- Gd1 In1 Zn1 (10-13) in #194: r²SCAN WF 3.48 eV
- Cu3 Mg2 Rh1 (11-26) in #166: r²SCAN WF 4.02 eV
- In1 Sc1 (100) in #123: r²SCAN WF 4.05 eV
- Mn2AlC in P63/mmc, (10-12) surface: r²SCAN WF 4.29 eV
- Fe1 Ge1 Ta1 (210) in #62, spin-unpolarized: PBEsol WF 4.66 eV
- CsCl-type RuGa (210): r²SCAN WF 4.42 eV
- Fe1 Ga2 Mn1 (110) in #123: r²SCAN WF 4.48 eV
- Co1 Fe2 (105) in #139: r²SCAN WF 4.40 eV
- Hf5Co in Cmcm, (113) surface, no spin: r²SCAN WF 3.65 eV
- ZrAsTe in Immm, (010) surface: r²SCAN+rVV10 WF 5.06 eV
- Mn3 Si1 Ti2 (10-12) in #194: r²SCAN WF 3.68 eV
- Sc6 Se1 Te2 (10-10) in #189: r²SCAN WF 3.39 eV
- Cu1 Ga2 Ti3 (131) in #65: r²SCAN WF 4.33 eV
- CaTi2O4 in Cmcm, (130) surface: PBEsol WF 1.62 eV
- O4 Ru1 Zn1 (110) in #65: r²SCAN WF 6.25 eV
- B2 Co2 Ta1 (114) in #139, spin-unpolarized: r²SCAN WF 4.58 eV
- Fe1 Mn1 Si2 (100) in #4: r²SCAN WF 4.51 eV
- Si1 Ti2 (112) in #140: r²SCAN WF 3.67 eV
- B2 Ir1 V2 (031) in #58: r²SCAN WF 4.89 eV
- MnCoSi2 in P21, (20-1) surface: r²SCAN WF 4.47 eV
- TaMnP in Pnma, (112) surface: r²SCAN WF 4.22 eV
- Ge6 Pt7 Sc4 (211) in #229: r²SCAN WF 4.01 eV
- Ba4Nb4O11 in P4/mmm, (001) surface: r²SCAN WF 1.72 eV
- Hf3 La1 N4 (01-18) in #166: r²SCAN WF 1.98 eV